DFT results

Mo6 Te6 Zn1 (space group C2, monoclinic) by r²SCAN+rVV10 -> electric field gradient Vzz at Zn 2.30 ×10²¹ V/m², EFG asymmetry parameter η at the Zn site 0.53, size of the Zn NMR quadrupolar coupling CQ 6.79 MHz, highest-frequency Zn NQR line 1.94 MHz
Cu3 O14 V4 Zn1 (space group P1, triclinic) by r²SCAN+U -> electric field gradient Vzz at Zn 3.84 ×10²¹ V/m², EFG asymmetry parameter η at the Zn site 0.27, size of the Zn NMR quadrupolar coupling CQ 11.3 MHz, highest-frequency Zn NQR line 3.35 MHz